Q: What does r²SCAN+D4 give for the (010) AgCdAlTe$_3$ surface in Cm (8.9 Å thick layer)?
A: The electron affinity χ is 3.61 eV.

Q: What does DFT-PBEsol give for a film with its surfaces parallel to the (110) planes of Cs$_2$Ga$_2$As$_2$O (~8 Å thick, indexed on the ordered crystal's axes, outermost Cs replaced by Rb)?
A: The electron affinity χ is 2.12 eV.

Q: What does DFT-HSE06 give for the (11$\bar{2}$0) CsGeSbBr$_6$ surface in P312 (10.8 Å thick layer)?
A: The electron affinity χ is 3.56 eV.

Q: What does DFT-r2SCAN give for the (001) Pb$_2$STe surface in C2/m (7.2 Å thick layer)?
A: The electron affinity χ is 3.86 eV.

Q: What does HSE06+D3 give for a nanosheet of WSTe in R3m (2-layer) (remark: doubtful)?
A: The electron affinity χ is 2.87 eV.

Task: estimate the HISS result for the (010) CsZnInP$_2$ surface in C2/m (8.3 Å thick layer).
Answer: electron affinity χ 2.70 eV

Task: estimate the DFT-PBEsol result for the (100) KLi$_2$F$_3$ surface in I4/mmm (9.4 Å thick layer).
Answer: electron affinity χ 0.96 eV

Task: estimate the r²SCAN+rVV10 result for the (11$\bar{2}$0) MgPb$_2$S$_2$Se surface in P3m1 (8.1 Å thick layer).
Answer: electron affinity χ 3.11 eV